DFT results

With RPBE on r2SCAN geometries, we obtain for Os impurity in cubic AlRh (space group Pm-3m) (chemical potentials bounded by the elemental phases or spontaneous vacancy formation, competing compounds not considered) (remark: the same calculation in r2SCAN missed its lab check; this route is in doubt) a Rh-rich equilibrium activation enthalpy of diffusion via V_Al, with its most stable site as the zero of energy of 3.37 eV and an equilibrium activation energy Q for diffusion via Al vacancies in the Al-rich limit, measured from its lowest-energy site of 8.13 eV.

Calculations on Ti impurity in cubic Al2Pt (space group Fm-3m) (chemical potentials bounded by the elemental phases or spontaneous vacancy formation, competing compounds not considered) with optB86b-vdW on r2SCAN geometries (remark: the same calculation in r2SCAN missed its lab check) yield a Pt-rich equilibrium activation enthalpy of diffusion via V_Al, with its most stable site as the zero of energy of 1.99 eV and an equilibrium activation energy Q for diffusion via Al vacancies in the Al-rich limit, measured from its lowest-energy site of 3.31 eV.